DFT results

Calculations on an aluminum atom occupying a rhodium lattice site in orthorhombic Rh1 Si1 (space group Pnma) with r2SCAN (remark: not checked against measurements) yield a formation energy above that of the most favorable Al site, at the Rh-rich extreme where the formation energy of a native defect falls to zero of 4.89 eV, a formation energy above that of the most favorable Al site, at the Si-rich extreme where the formation energy of a native defect falls to zero of 0.00 eV and a relative formation energy of Al (most stable site = 0) at chemical potentials midway between the two limits of 1.79 eV.

With r2SCAN, we obtain for an aluminum atom occupying a silicon lattice site in cubic Mo3 Si1 (space group Pm-3n) (remark: not checked against measurements) a formation energy above that of the most favorable Al site, at the Mo-rich extreme where the formation energy of a native defect falls to zero of 0.00 eV, a formation energy above that of the most favorable Al site, at the Si-rich extreme where the formation energy of a native defect falls to zero of 0.73 eV and a relative formation energy of Al (most stable site = 0) at chemical potentials midway between the two limits of 0.00 eV.

With RPBE, we obtain for an aluminum atom occupying a silicon lattice site in orthorhombic Si2 Ti1 (space group Cmcm) (Wyckoff 4c site of Si, shortest interatomic distance 2.51 Å (to Si)) (remark: not checked against measurements) a formation energy above that of the most favorable Al site, at the Ti-rich extreme where the formation energy of a native defect falls to zero of 0.00 eV, a formation energy above that of the most favorable Al site, at the Si-rich extreme where the formation energy of a native defect falls to zero of 0.00 eV and a relative formation energy of Al (most stable site = 0) at chemical potentials midway between the two limits of 0.00 eV.

With PBEsol, we obtain for an aluminum atom occupying a silicon lattice site in cubic Co1 Si2 (space group Fm-3m) (remark: not checked against measurements) a formation energy above that of the most favorable Al site, at the Co-rich extreme where the formation energy of a native defect falls to zero of 0.00 eV, a formation energy above that of the most favorable Al site, at the Si-rich extreme where the formation energy of a native defect falls to zero of 0.00 eV and a relative formation energy of Al (most stable site = 0) at chemical potentials midway between the two limits of 0.00 eV.

With RPBE, we obtain for an aluminum atom occupying a nickel lattice site in cubic Ni1 Si2 (space group Fm-3m) (remark: not checked against measurements; the real crystal may never be dilute in its defects) a formation energy above that of the most favorable Al site, at the Ni-rich extreme where the formation energy of a native defect falls to zero of 2.59 eV, a formation energy above that of the most favorable Al site, at the Si-rich extreme where the formation energy of a native defect falls to zero of 0.62 eV and a relative formation energy of Al (most stable site = 0) at chemical potentials midway between the two limits of 1.61 eV.

Calculations on an aluminum atom occupying a silicon lattice site in orthorhombic Ni2 Si1 (space group Pnma) with RPBE (remark: not checked against measurements) yield a formation energy above that of the most favorable Al site, at the Ni-rich extreme where the formation energy of a native defect falls to zero of 0.00 eV, a formation energy above that of the most favorable Al site, at the Si-rich extreme where the formation energy of a native defect falls to zero of 0.80 eV and a relative formation energy of Al (most stable site = 0) at chemical potentials midway between the two limits of 0.00 eV.